Simulation summary

compound, space group, system, functional, remark, result
B6AlInSb6As2, Fmm2, -, LAK, -, calculated band gap 0.00 eV
Mn5Ge, -, "thin film exposing the (100) face, approximately 7 Å thick", DFT-PBEsol, doubtful, net magnetization 0.67 μB/atom
(001)-oriented In2Sn surface, #12, film thickness 13.0 Å, MS-B86bl, doubtful: it includes the strain energy of another functional's geometry, surface energy per unit area 0.35 J/m^2
Ag2ZnAsS4, I-4, -, DFT (r2SCAN), -, unit-cell parameter a 5.781 Å; c-axis lattice parameter 10.64 Å